Formula, Functional, Result, measured
filled skutterudite EuOs4Sb12, HSEsol, ΘD 302 K, "Debye temperature = 304 K (filled skutterudite, single crystal, calorimetric, with separate Einstein mode)"
hexagonal perovskite Ba3MgSb2O9, r²SCANh, E_form -2.5 eV/atom, -